First-principles data

[r²SCAN] TiNp₃K₂O₁₂ (R3̄m): mh (∥ ab) = 49 m0